crystal	symmetry	functional	remark	result
CsRbBeI$_{4}$	P2$_{1}$/m	r2SCAN+rVV10	-	calculated least direct gap 4.61 eV; calculated band gap with spin-orbit coupling 4.38 eV
Tl3Tb2DyTe6	C2/m, no. 12	r2SCAN+rVV10	-	nearest neighbours (Dy–Te) 3.08 Å; nearest neighbours (Tb–Te) 3.09 Å; nearest neighbours (Tl–Te) 3.43 Å
Ca$_{2}$Mg$_{2}$As$_{2}$O	I4/mmm	r²SCAN	-	bulk over shear modulus 1.30; longitudinal sound speed 6.25 km/s; transverse sound speed 3.85 km/s; mean sound speed 4.25 km/s; Debye temperature 474 K; minimum lattice thermal conductivity 1.1 W/(m K)
Li$_{3}$Cu$_{4}$CoO$_{8}$	C2/m	r2SCAN+U	-	nearest neighbours (Cu–O) 1.89 Å; nearest neighbours (Co–O) 1.92 Å; nearest neighbours (Li–O) 2.03 Å
La$_{3}$SbN	P6$_{3}$/mmc	r2SCAN+rVV10	-	interband ε2 (0.5 eV) 50; interband ε2 (0.75 eV) 38; interband ε2 (1 eV) 25; interband ε2 (1.25 eV) 16; interband ε2 (1.5 eV) 9.7; interband ε2 (2 eV) 6.5
RhIr2Zn5	I4/mmm	r²SCAN	metallic, and in good metals electrons carry most of the heat	bulk over shear modulus 2.58; longitudinal sound speed 4.84 km/s; transverse sound speed 2.45 km/s; mean sound speed 2.74 km/s; Debye temperature 343 K; minimum lattice thermal conductivity 0.96 W/(m K)
C$_{26}$H$_{18}$Cl$_{6}$N$_{2}$O$_{2}$	P$\bar{1}$	r2SCAN with spin–orbit coupling	-	valence spin splitting 0.00 meV; valence spin splitting coefficient α 0.00 eV Å; conduction spin splitting 0.00 meV; conduction spin splitting coefficient α 0.00 eV Å
Ba$_{2}$Sb$_{2}$As	Immm	r2SCAN+rVV10	-	bulk modulus 42 GPa
Ca$_{4}$AuBiO	I4mm	HSE06	-	calculated band gap with spin-orbit coupling 0.00 eV
Fe$_{2}$InI$_{8}$	Cm	r2SCAN+U+rVV10	-	mean electron mass 4.70 electron masses
Ir4SnBi12	Im-3	r2SCAN+rVV10	-	colour CIELAB (L*) 81; colour CIELAB (a*) 1; colour CIELAB (b*) -2; colour CIELAB (C*) 2
Na2AgMnF8	Cmmm	r2SCAN with spin–orbit coupling	-	orbital moments (spins along a, Ag) 0.014 μB; orbital moments (spins along a, Mn) -0.018 μB; orbital moments (spins along c, Ag) 0.107 μB; orbital moments (spins along c, Mn) -0.016 μB
CdSb2	P-3m1	r2SCAN+rVV10	metallic, and in good metals electrons carry most of the heat	electronic thermal conductivity by Wiedemann Franz at 300 K (r2SCAN) 28 W/(m K); bulk over shear modulus 2.33; longitudinal sound speed 3.29 km/s; transverse sound speed 1.72 km/s; mean sound speed 1.92 km/s; Debye temperature 189 K; minimum lattice thermal conductivity 0.41 W/(m K)
Zr$_{2}$RuPtBi$_{2}$	I$\bar{4}$2d	r2SCAN shifted to the HSE06 gap	-	refractive index at long wavelengths 4.19; electronic permittivity 17.6; refractive index at 589 nm 5.64; birefringence at long wavelengths 0.002; birefringence at 589 nm 0.231; onset of direct absorption at 1 per μm 1.23 eV
LaY$_{3}$Co	C2/m	r²SCAN	-	nearest neighbours (La–Co) 2.39 Å; nearest neighbours (Y–Co) 2.59 Å
Rb$_{2}$BaNpS$_{4}$	P2/m	r2SCAN+rVV10	-	other spins edge below the valence band top 0.61 eV; other spins edge above the conduction band bottom 0.92 eV
Ag$_{2}$Nb$_{2}$(P$_{2}$O$_{7}$)$_{3}$	P6$_{3}$/m	r²SCAN	-	mean electron mass 2.40 electron masses
Mg$_{3}$Cu$_{8}$Ge	R3m	r²SCAN	-	states at the Fermi level per eV per atom of its element (Cu 3d) 0.11; states at the Fermi level per eV per atom of its element (Ge 4s) 0.038; states at the Fermi level per eV per atom of its element (Ge 4p) 0.71
La$_{3}$YNi$_{8}$	R3m	r²SCAN	-	resistivity times mean free path along worst axis 20.8 ×10⁻¹⁶ Ω m²
Pd$_{7}$Ga$_{3}$	C2/m	r²SCAN	-	resistivity times mean free path along worst axis 32.0 ×10⁻¹⁶ Ω m²
SrCa$_{2}$Mg$_{3}$	P4/mmm	r²SCAN	-	states at the Fermi level 0.85 per eV per atom
La$_{2}$BC	C2/m	r2SCAN+rVV10	-	shear modulus 16.4 GPa; Young's modulus 43.1 GPa; Poisson ratio 0.31; density 5.26 g/cm³; hydrostatic bulk modulus 36.4 GPa; universal anisotropy index 6.8
Ca$_{4}$PtAg$_{3}$	Pm	r²SCAN	-	electrons per atom (filled shells, Pt 5d) 9.5; band centre from the Fermi level (filled shells, Pt 5d) -2.78 eV; electrons per atom (filled shells, Ag 4d) 9.9; band centre from the Fermi level (filled shells, Ag 4d) -5.20 eV
Hf$_{4}$SnAsN$_{2}$	P$\bar{6}$m2	r²SCAN	-	interband ε2 (0.5 eV) 52; interband ε2 (0.75 eV) 44; interband ε2 (1 eV) 28; interband ε2 (1.25 eV) 23; interband ε2 (1.5 eV) 26; interband ε2 (2 eV) 21